{"formula": "Co substituting for Ru at the RuAl(110)/Si-terminated 3C-SiC(111) coincidence interface", "case": "1.64 nm² of interface per solute atom, surface cell ratio 13:20, relative rotation 16.1°, residual SiC strain 0.8% / -1.3%", "xc": "r2SCAN", "remark": "not checked against measurements; an idealized interface, with no sites tried inside the SiC", "free-surface segregation energy from a substitutional site in bulk RuAl (negative if bound), solute on the RuAl fracture surface [eV]": -0.20}
{"formula": "Ti replacing Al at the coincidence interface of RuAl(110) with O-terminated α-quartz SiO2(0001)", "case": "1.26 nm² of interface per solute atom, surface cell ratio 10:6, relative rotation 0°, residual SiO2 strain 1.1% / -1%", "xc": "r2SCAN", "remark": "not checked against measurements; an idealized interface, with no sites tried inside the SiO2; the partner has distorted; may not be fully relaxed; the host has moments that may be an artifact; the interface was relaxed in a higher electronic state; the conductor would break within itself first; the fracture surfaces are metastable; the bare oxygen-rich face may have a lower form", "free-surface segregation energy from a substitutional site in bulk RuAl (negative if bound), solute on the RuAl fracture surface [eV]": 0.28}